Computed values

compound & symmetry & case & method & remark & result \\
\hline
rhombohedral BaMg2O8V2 & R-3, no. 148 & - & r2SCAN meta-GGA & - & density-of-states mass of conduction electrons 15 m₀; Nc at room temperature 1.5e+21 per cm³; CB1–CB2 separation 0.01 eV; effective mass of holes 4.0 m₀; density of states effective mass of holes 11 m₀; NV (300 K) 9.2e+20 per cm³ \\
Pb2Tb2O7 & Fd-3m & - & r2SCAN meta-GGA & 4f levels left out & energy above the convex hull 0.0 meV/atom; density 9.20 g/cm³; heat of formation with spin-orbit effects included -2.294 eV per atom \\
triclinic C6Ca3Fe2MgO18 & P-1, no. 2 & - & r²SCAN+U shifted to the HSE06 gap & - & real part of the refractive index for E ∥ c at 589 nm 1.58; refractive index at 589 nm for light polarized at 16° to b 1.78; index of refraction at 13° to the a-axis for a wavelength of 589 nm 1.79 \\
orthorhombic BaCa2Ga4 & Immm, no. 71 & - & r2SCAN meta-GGA & - & n(Ba 5p) per atom summed over filled states 5.9; DOS-weighted average of E − EF over occupied Ba 5p states -13.29 eV; n(Ga 4s) per atom summed over filled states 1.3; DOS-weighted average of E − EF over occupied Ga 4s states -6.02 eV; n(Ga 4p) per atom summed over filled states 2.7; DOS-weighted average of E − EF over occupied Ga 4p states -1.74 eV \\
IrTe3 & P21/c & - & r²SCAN+rVV10 & - & V/N 27.9 A^3/atom \\
tetragonal NpO6PaTl2 & I4/mmm, no. 139 & - & r2SCAN meta-GGA & - & μ0M 0.14 T \\
tetragonal Cu2GaInS4 & I-42m, no. 121 & - & r²SCAN+SOC & - & hole-band spin splitting 0.00 meV; valence-band spin-splitting strength αv 0.09 eV Å; spin-orbit-induced spin splitting in the conduction band 0.00 meV; coefficient α of the linear-in-k spin splitting in the conduction band 0.14 eV Å \\
monoclinic Br8CsRb2Tc & P2/m, no. 10 & - & r²SCAN+rVV10 & - & n(Br 4p) per atom summed over filled states 5.4; DOS-weighted average of E − EF over occupied Br 4p states -2.45 eV \\
monoclinic Ca2InLaTe4 & P2/m, no. 10 & - & HSE06 hybrid DFT & - & calculated bandgap 0.25 eV \\
CsAuF6 & R-3 & - & r2SCAN meta-GGA & - & me* 9.90 m₀ \\
tetragonal BGa2Ru2Sr & P4/mmm, no. 123 & - & r2SCAN meta-GGA & - & shear modulus G 85.7 GPa; Young's modulus of elasticity 207 GPa; lateral contraction ratio ν 0.21; density 7.29 g/cm³; incompressibility K 112 GPa; universal elastic anisotropy index 0.50 \\
YIr2In5 & Immm & - & r2SCAN meta-GGA & - & product of resistivity and electron mean free path along the least favourable axis 23.7 ×10⁻¹⁶ Ω m² \\
orthorhombic NiRh3 & Pmmm, no. 47 & - & r2SCAN meta-GGA & - & interband ε2 at 3 eV 16; interband ε2 at 5 eV 4.3 \\
monoclinic Bi2CrS4 & C2/m, no. 12 & - & r2SCAN meta-GGA & - & μ0M 0.28 T; spin polarization at the Fermi level 100 % \\
tetragonal CoPtV2 & P4/mmm, no. 123 & - & r2SCAN meta-GGA & - & nearest-neighbour Co–Pt distance 2.63 Å; nearest-neighbour spacing d(V–V) 2.63 Å \\
monoclinic NaNpO6Pb2 & P21/c, no. 14 & - & HSE06 hybrid DFT & - & calculated bandgap 2.44 eV \\
monoclinic CuIrS2 & P21/m, no. 11 & - & r2SCAN meta-GGA & - & shear modulus G 33.2 GPa; Young's modulus of elasticity 90.3 GPa; lateral contraction ratio ν 0.36; density 7.26 g/cm³; incompressibility K 104 GPa; universal elastic anisotropy index 3.9 \\
tetragonal CaIr2P & I41/amd, no. 141 & - & r2SCAN meta-GGA & - & elastic constant C11 257 GPa; elastic constant C12 126 GPa; elastic constant C13 116 GPa; elastic constant C33 352 GPa; elastic constant C44 67.0 GPa; elastic constant C66 112 GPa \\
tetragonal Al2BaGa2 & I4/mmm, no. 139 & - & r2SCAN meta-GGA & metallic, and in good metals electrons carry most of the heat & electronic thermal conductivity at room temperature from the Wiedemann–Franz law (PBEsol) 27 W/m·K; ratio of bulk to shear moduli (K/G) 1.37; speed of sound (longitudinal) 4.79 km/s; transverse elastic wave velocity vt 2.91 km/s; average sound velocity 3.22 km/s; ΘD 340 K; minimal lattice thermal conductivity (k_min) 0.74 W/m·K \\
orthorhombic CaCl5LiRb2 & Cmc21, no. 36 & - & HSE06 hybrid DFT & - & calculated bandgap 6.56 eV \\
monoclinic C2KLuO6 & C2/c, no. 15 & - & r2SCAN meta-GGA & - & V/N 12.6 A^3/atom \\
La6Ni2Ir & P21/c & 193Ir Mössbauer spectrum & r2SCAN meta-GGA & - & δ(Ir) relative to metallic Ir 3.92 mm/s \\
orthorhombic Cl5K2LiSn & Cmc21, no. 36 & - & r²SCAN+rVV10 & - & V/N 27.3 A^3/atom \\
tetragonal Ba4P4Ta & P42/nmc, no. 137 & - & r²SCAN+rVV10 & - & net magnetization 0.11 μB/atom \\